Simulation summary

Q: What does Stillinger-Weber (force field) give for an isolated sheet of W3S5Se (uniaxial ε = +0.75% along the shortest lattice translation)?
A: The energy relative to the unstrained structure is 0.610 meV atom⁻¹ and the uniaxial stress (tension positive) is 0.903 N/m.

Q: What does CHGNet 0.3.0 (machine-learned potential) give for HfZr2N3 (P-3m1) (+2.25% uniaxial strain along [0001])?
A: The energy relative to the unstrained structure is 2.197 meV atom⁻¹ and the uniaxial stress σ (positive in tension) is 2.495 GPa.

Q: What does DFT (PBEsol) give for an isolated sheet of zirconium tin telluride (ZrSnTe4) (in-plane εxx = εyy = +0.8%)?
A: The energy relative to the unstrained structure is 1.021 meV atom⁻¹ and the mean normal membrane stress (tension positive) is 0.447 N/m.

Q: What does rev-vdW-DF2 give for GeBiSb3Te7 (P3m1) (+0.75% biaxial strain in the (0001) plane)?
A: The energy relative to the unstrained structure is 0.751 meV atom⁻¹ and the mean in-plane stress σ∥ (positive = tensile) is 0.512 GPa.

Q: What does DFT (PBEsol) give for α-cristobalite SiO2 (P41212) (+1.5% biaxial strain in the (001) plane)?
A: The energy relative to the unstrained structure is 0.543 meV atom⁻¹ and the mean in-plane stress σ∥ (positive = tensile) is 0.745 GPa.

Q: What does PET-OMat-S (machine-learned potential) give for pyrochlore Bi2Sn2O7 (biaxially strained by +1.5% in the (001) plane)?
A: The energy relative to the unstrained structure is 5.179 meV atom⁻¹ and the mean in-plane stress σ∥ (positive = tensile) is 3.869 GPa.

Task: estimate the MACE-MPA-0 (machine-learned potential) result for trigonal Ag-Ni-Al compound AgNi2Al (P3m1) (biaxially strained by -2.4% in the (10-10) plane).
Answer: energy relative to the unstrained structure 10.54 meV atom⁻¹ and mean in-plane stress σ∥ (positive = tensile) -5.293 GPa

Q: What does DFT (PBEsol) give for monoclinic Ga6P3As2Sb (Cm) (biaxially strained by +1% in the (010) plane)?
A: The energy relative to the unstrained structure is 1.984 meV atom⁻¹ and the mean in-plane stress σ∥ (positive = tensile) is 1.541 GPa.

Task: estimate the SevenNet-0 (machine-learned potential) result for monoclinic Sn3GeSi2N8 (Pm) (biaxially strained by -1.6% in the (010) plane).
Answer: energy relative to the unstrained structure 6.716 meV atom⁻¹ and mean in-plane stress σ∥ (positive = tensile) -4.764 GPa

Q: What does DFT (LDA) give for trigonal Ge5Si2C (P3m1) (-3% axial strain in the [11-20] direction)?
A: The energy relative to the unstrained structure is 8.234 meV atom⁻¹ and the uniaxial stress σ (positive in tension) is -4.758 GPa.

Task: estimate the DFT (LDA) result for ZrSnS4 (P3m1) (+3% shear strain between [1-100] and [0001]).
Answer: energy relative to the unstrained structure 0.522 meV atom⁻¹ and shear stress τ 0.251 GPa

Q: What does SevenNet-l3i5 (machine-learned potential) give for tetragonal titanium vanadium oxide (TiVO4) (P-42_1m) (ε = +3% along [110], all other strain components zero)?
A: The energy relative to the unstrained structure is 11.05 meV atom⁻¹ and the uniaxial stress σ (positive in tension) is 10.23 GPa.

Q: What does PET-OMat-S (machine-learned potential) give for trigonal chromium hafnium niobium nitride (CrHf4NbN6) (P-3m1) (+2.4% axial strain in the [0001] direction)?
A: The energy relative to the unstrained structure is 4.322 meV atom⁻¹ and the uniaxial stress σ (positive in tension) is 5.172 GPa.

Q: What does PET-MAD-S 1.6 (machine-learned potential) give for Sr3MgPtO6 (R-3c) (+1.6% uniaxial strain along [1-100])?
A: The energy relative to the unstrained structure is 1.696 meV atom⁻¹ and the uniaxial stress σ (positive in tension) is 2.505 GPa.

Task: estimate the GFN1-xTB (tight binding) result for cubic Cu-Ni compound Cu7Ni (Fm-3m) (biaxially strained by -0.8% in the (001) plane).
Answer: energy relative to the unstrained structure 0.256 meV atom⁻¹ and mean in-plane stress σ∥ (positive = tensile) -0.472 GPa

Q: What does MACE-MPA-0+D3(BJ) (machine-learned potential) give for 3C-SiC (F-43m) (-1% biaxial strain in the (001) plane)?
A: The energy relative to the unstrained structure is 2.390 meV atom⁻¹ and the mean in-plane stress σ∥ (positive = tensile) is -3.760 GPa.